Computed values

We ran DD-RSH-CAM on the point defect P_i in romarchite (SnO) and found that its distance from the P atom to its nearest neighbour, Sn (charge -1) is 2.30 Å.

We ran DD-RSH-CAM on P on O's site in rutile SnO2 (P42/mnm) (remark: this charge state isn't settled) and found that its distance from the P atom to its nearest neighbour, Sn (charge 0) is 2.32 Å, its displacement of the P atom from the lattice site (charge 0) is 0.30 Å, its distance from the P atom to its nearest neighbour, Sn (charge -1) is 2.32 Å and its displacement of the P atom from the lattice site (charge -1) is 0.65 Å.